Calculated properties

Calculations on AlZr4As (P4/mcc) with HSE06 yield a DOS near EF (about ±0.4 eV) of 0.496 states/eV per atom. When Mg2Ge (Fm-3m) is measured, the smallest direct gap is 1.64 eV (antifluorite, E0 transition at k = 0, tentative assignment, electroreflectance). With HSE06@PBE, we obtain for antifluorite Mg2Ge a theoretical smallest valence-to-conduction band gap at the same k-point of 1.723 eV. With r2SCAN, we obtain for Ta7PbW8 (C2/m) (far pair) a DOS near EF (about ±0.4 eV) of 0.650 states/eV per atom. With r2SCAN+SOC, we obtain for a neutral Bi vacancy (site 1 of 2) in Sr8PtBi5 (I-4) (28-atom cell, from the pure elements) (remark: doubtful: it includes the strain energy of another functional's geometry) a formation enthalpy of 1.87 eV. Calculations on a thin film exposing the (100) face of Al2Y4O (film thickness ~11 Å, plane indexed on the ordered lattice) with HSE06 yield a DOS near EF (about ±0.2 eV) of 0.593 states/eV per atom. Experimentally, CdSnP2 (I-42d) has a band gap of 1.17 eV (chalcopyrite, direct, lowest interband transition A). Calculations on chalcopyrite CdSnP2 (I-42d) with vdW-DF3-opt2 yield a theoretical largest energy gap near the Fermi level of 0.249 eV and a theoretical HOMO-LUMO energy gap ΔEHL of 0.249 eV. With r2SCAN, we obtain for ZnCd3STe3 (R3m) a mh* (harmonic average over directions) of 0.255 mₑ and an E_mix (ref. Cd4STe3 and Zn4STe3, both P-43m) of 7.576 meV per atom. Calculations on a neutral Si-on-Al antisite in Al2Si2O7 (P21/c) (44-atom cell) with r2SCAN+D4 yield a total spin moment per cell of 1 Bohr magnetons and a maximum local spin moment of 0.188 Bohr magnetons. With r2SCAN, we obtain for Si-site Al (site 1 of 3) in Co3Zr2Si5 (C2/c) (1 out of 20) a cell parameter a of 11.99 angstrom, a unit-cell parameter b of 9.356 angstrom, a unit-cell edge length c of 5.469 angstrom, an average distance from the impurity site to the 4 nearest atoms of 2.341 angstrom and an atomic volume change ΔΩ/Ω0 of 0.529 %. Calculations on a sheet of Mo2S3Te (P2/m) (1 layer) with r2SCAN+D3(BJ)+SOC yield a theoretical E_gap of 1.54 eV. Calculations on a sheet of BiInTe3 (P21/m) (1 layer) with r2SCAN+D3(BJ) yield a theoretical smallest valence-to-conduction band gap at the same k-point of 0.912 eV. With r2SCAN, we obtain for Ir-site Ru in IrGe4 (P3121) (1 out of 6) a substitution energy E_sub of 0.43 eV.